Crystal & Space group & Functional & Result \\
\hline
PbHgS₂ & P3m1, No. 156 & PET-OMat-S (machine-learned potential) & energy of formation -0.31 eV/atom \\
Hf₂FeIn & P4/mmm, No. 123 & PET-OMat-S (machine-learned potential) & volume 18.8 Å³/atom \\